Simulation summary

We ran HISS on Mn on Zn's site in wurtzite ZnO in P63mc (net spin 4 μB at charge +1 and 5 μB at charge 0) (remark: such values missed their lab check) and found that its vertical emission energy if radiative (electron capture at charge +1) is 0.76 eV, its vertical photoionization energy (electron release from charge 0) is 3.40 eV, its vertical emission energy if radiative (hole capture at charge 0) is 0.06 eV and its vertical photoionization energy (hole release from charge +1) is 2.70 eV.
When B_Si–C_O in quartz (SiO₂) in P3₂21 (most stable geometry for each charge state) is calculated with hybrid DFT (HSE06) (remark: the supercell may bias an open shell's anisotropy; not checked against measurements), the lowest principal value of the elastic dipole (positive if it expands the crystal) (charge 0) is -17.1 eV, the middle principal value of the elastic dipole (positive if it expands the crystal) (charge 0) is 0.0 eV and the highest principal value of the elastic dipole (positive if it expands the crystal) (charge 0) is 7.8 eV.
We ran rev-vdW-DF2//r2SCAN+rVV10 on the etch reaction ZnCl2(s) + 2 CH3CN(g) → ZnCl2(CH3CN)2(g) of bulk solid ZnCl₂ in Pna21 (remark: only r2SCAN+rVV10 has a lab check's verdict) and found that its overall reaction energy per atom removed is 0.33 eV.
When Ba_Ga in wurtzite GaN in P6₃mc (charge state -1, free-carrier scattering neglected, directionally averaged) is calculated with r2SCAN + T-matrix and Boltzmann transport (remark: this method missed its lab check on dopants that give free carriers; the defect's scattering is probably a little low), the lattice thermal conductivity at 300 K (1e17 defects/cm³) is 238 W/(m K), the lattice thermal conductivity at 300 K (1e18 defects/cm³) is 225 W/(m K), the lattice thermal conductivity at 300 K (1e19 defects/cm³) is 175 W/(m K) and the lattice thermal conductivity at 300 K (1e20 defects/cm³) is 80.4 W/(m K).
When the close-packed B-type step (triangular microfacet) on the (111) surface of Al₃Sc (L12 structure, unreconstructed, one layer high, from the vicinal (221) surface with terraces 8.3 Å wide, lowest-energy edge termination in PBEsol at midway chemical potentials, whose least coordinated atom is Sc with 7 neighbours, with 0.33 more Sc atoms per period than the crystal and its terraces would have) is calculated with LDA on rescaled PBEsol geometries (remark: the same calculation in r2SCAN+rVV10 missed its lab check), the step formation energy per period (chemical potentials midway between the pure elements' limits) is 665 meV, the step formation energy per length (chemical potentials midway between the pure elements' limits) is 116.5 meV/Å, the step formation energy per period (Al-rich, at pure Al's chemical potential) is 997 meV and the step formation energy per period (Sc-rich, at pure Sc's chemical potential) is 333 meV.
We ran DFT (r2SCAN) on an H atom (neighbours Zn at 1.64 Å (which has 3 O), Zn at 1.73 Å (3 O); nearest O at 2.65 and 2.77 Å) at an O vacancy holding one H (charge 0; as H on metal; the missing O was bonded to 1 In and 3 Zn; nearest metals Zn at 2.0 Å, Zn at 2.2 Å, Zn at 2.3 Å, In at 2.4 Å and Zn at 2.7 Å) in amorphous In-Zn oxide (In:Zn = 1:2) (remark: not checked against measurements; a learned potential made the glass; it may ionize in a larger cell; this form is never the stable one in HSE06) and found that its isotropic ¹H hyperfine coupling is 30.7 MHz, its principal ¹H hyperfine value (smallest in size) is 27.3 MHz, its principal ¹H hyperfine value (middle in size) is 27.7 MHz and its principal ¹H hyperfine value (largest in size) is 37.0 MHz.
When the reaction GeCl₂(NH₂)₂(g) + e⁻ → GeCl(NH₂)₂⁺(g) + Cl⁻(g) + e⁻ is calculated with CCSD(T)//ωB97X-D3(BJ) (remark: not checked against measurements), the thermochemical threshold energy at 0 K is 7.42 eV.
We ran B2GP-PLYP-D3(BJ)//ωB97X-D3(BJ) on the gas-phase dissociative ionization e⁻ + GeCl3(SMe) → GeCl2(SMe) + Cl⁺ + 2 e⁻ (remark: not checked against measurements) and found that its thermochemical threshold energy at 0 K is 16.66 eV.
When a Si atom (bonded to 3 C and Cl) of intact adsorbed SiMe3Cl on bare, unpassivated amorphous InGaZnO₄ (at a coverage of 0.86/nm²) is calculated with r2SCAN ΔSCF on r2SCAN+rVV10 geometries (remark: not checked against measurements; one small patch, and a learned potential made the glass; at best metastable, as a reacted form is lower), the core-level Si 2p3/2 binding-energy shift (relative to Si bonded to 3 C and Cl in gaseous SiMe3Cl) is 0.56 eV, the initial-state part of the Si 2p3/2 shift (relative to Si bonded to 3 C and Cl in gaseous SiMe3Cl) is 1.54 eV and the final-state (screening) part of the Si 2p3/2 shift (relative to Si bonded to 3 C and Cl in gaseous SiMe3Cl) is -0.98 eV.
When H atom loss from gaseous CH₄ to form CH₃ is calculated with PBE0-D3(BJ)//ωB97X-D3(BJ) (remark: not checked against measurements), the bond dissociation energy at 0 K is 4.33 eV.
We ran r2SCAN+rVV10//rev-vdW-DF2 on the reaction CuCl* + Zn* → ZnCl* + Cu* on Cu(111) (remark: the same calculation in rev-vdW-DF2 missed its lab check; the saddle is only one stage's, and another may be higher; a lower minimum lies just before the saddle; DFT didn't follow the whole path; the top lies below the separated reactants or products) and found that its activation barrier from the separately adsorbed reactants is -0.07 eV.
When one O atom captured by the Ni monovacancy in NiAl in Pm-3m (O with 4 Al and 1 Ni neighbors) is calculated with r2SCAN+rVV10 on rescaled r2SCAN geometries (remark: not checked against measurements), the binding energy of interstitial O to the vacancy (positive if they attract, without zero-point energy) is 1.56 eV and the binding energy of interstitial O to the vacancy (positive if they attract, with zero-point energy from r2SCAN) is 1.59 eV.
We ran r2SCAN+rVV10 on a Janus Te–Mo–S monolayer (H-MoSTe) placed Te face down on single-layer MoSe₂ with the AbA CbC stacking pattern (sites labeled bottom to top, uppercase for anions and lowercase for cations, strained to the same lattice parameter) (remark: not checked against measurements) and found that its theoretical band gap is 0.6 eV.
When the aqueous cleavage of the Si-O bond of Si(C2H5)(OH)2-OSiH3 (a cluster model of a low-k film or a silane's monolayer) by OH⁻ (3 extra explicit H2O, [etchant] = 1 M, associative pathway) is calculated with ωB97M-V/SMD//B3LYP-D4 (remark: this method missed its lab check), the gas-phase electronic part of the Gibbs energy barrier at 25 °C is 31.0 kJ/mol, the continuum solvation part of the Gibbs energy barrier at 25 °C is 21.8 kJ/mol, the zero-point part of the Gibbs energy barrier at 25 °C is 4.0 kJ/mol, the thermal enthalpy part of the Gibbs energy barrier at 25 °C is -6.5 kJ/mol and the entropic (-TΔS) part of the Gibbs energy barrier at 25 °C is 16.0 kJ/mol.
When H-decorated O vacancy near the interface of amorphous SiO₂ on amorphous InGaZnO₄ (interface model 2) (z = 0.4 Å into amorphous SiO₂, with z = 0 at interface 1) is calculated with HISS (remark: one site in one model; shallow levels aren't counted; the passivant doesn't stay bonded at the defect; includes a wider rearrangement of the stack; its depth differs with its charge), the stable charge with the Fermi level at the VBM of amorphous InGaZnO4 is 3 e and the stable charge with the Fermi level at the CBM of amorphous InGaZnO4 is 1 e.
We ran DFT (r2SCAN) on an In atom (bonded to 6 O at 2.11 to 2.42 Å) in a-InGaZnO (In:Ga:Zn = 4:1:1) (quenched, defect-free, sample ID 4) (remark: such values missed their lab check, which had only other elements; a learned potential made the glass) and found that its quadrupole coupling C_Q of ¹¹⁵In is -99 MHz and its field-gradient asymmetry η is 0.52.
When one impact of a neutral 5 eV Cl atom on bare Si(100), with buckled dimers (p(2×2)) (incident along the normal, aimed at a point 0.1 Å from the highest Si atom, on a line that passes 0.10 Å from Si at the top and 1.82 Å from Si 1.4 Å below the top, slab at 0 K) is calculated with r2SCAN molecular dynamics (remark: one trajectory, not a mean), the kinetic energy of the atoms that stay (at the run's end, after 339 fs) is 3.09 eV, the gain in potential energy (at the run's end, after 339 fs) is 0.49 eV and the energy carried off by the damping that stands for the surrounding solid (at the run's end, after 339 fs) is 1.45 eV.
When the gas-phase reaction MoO2Br2 → MoO2Br + Br is calculated with ωB97M-V//PBE0-D3(BJ) (remark: not checked against measurements), the reaction enthalpy at 298 K is 329.2 kJ/mol.
We ran DFT (LDA) on ZrO₂ in the polar orthorhombic Pca2_1 structure with La replacing 6.25% and Ti replacing 3.12% of the cations, charge-balanced by vacancies on 1.56% of the O sites (cell and ions relaxed to zero stress, single Zr₂₉La₂TiO₆₃ SQS cell) (remark: not checked against measurements) and found that its theoretical band gap (counting any defect levels) is 3.1 eV.
We ran ωB97M-V//r2SCAN+rVV10 on the reaction Cr* + HCOOH(g) → Cr(HCOO)* + H* (on O) at a top Cr atom (originally bonded to 5 O) on bare Cr2O3(01-12) (1.32 nm² cell) (remark: not checked against measurements) and found that its reaction energy of the ligand's uptake is -2.78 eV.
When the reaction HF(g) → HF(surface, split or whole) on initially bare monoclinic ZrO₂ (-111) surface at a HF coverage of 3.0 nm⁻² (surface unit cell of 1.33 nm²) is calculated with r2SCAN+rVV10 (remark: not checked against measurements; a rebuilt layer, which a real surface needn't reach), the mean reaction energy (from zero up to this coverage) is -2.01 eV and the mean reaction energy (from 1.5 per nm² up to this coverage) is -1.88 eV.
When electron-impact cracking of SiCl₃(NH₂) gas to SiCl₂(NH₂)⁺ + Cl + 2e⁻ is calculated with CCSD(T)//ωB97X-D3(BJ) (remark: not checked against measurements), the thermochemical threshold energy at 0 K is 11.73 eV.
We ran ωB97X-D3(BJ) on gaseous CrOF2⁺ (doublet, cation of: difluorooxochromium) and found that its harmonic wavenumber (mode 1 of 6 in ascending order) is 181 cm-1, its harmonic wavenumber (mode 2 of 6 in ascending order) is 270 cm-1, its harmonic wavenumber (mode 3 of 6 in ascending order) is 304 cm-1, its harmonic wavenumber (mode 4 of 6 in ascending order) is 837 cm-1, its harmonic wavenumber (mode 5 of 6 in ascending order) is 900 cm-1 and its harmonic wavenumber (mode 6 of 6 in ascending order) is 1212 cm-1.
We ran hybrid DFT (HSE06) on La_Hf in HfSiO₄ in I4₁/amd (most stable geometry for each charge state) (remark: not checked against measurements) and found that its relaxation volume (charge +1, Fermi level at the valence band top) is 19.3 Å³ and its relaxation volume (charge +1, Fermi level at the conduction band bottom) is 23.3 Å³.